DFT results

Q: What does r2SCAN+rVV10 give for a-Te-Sn-Ga (24 at.% Sn and 22 at.% Ga, balance Te) (remark: a learned potential made the glass)?
A: The density d is 5.66 g/cm³.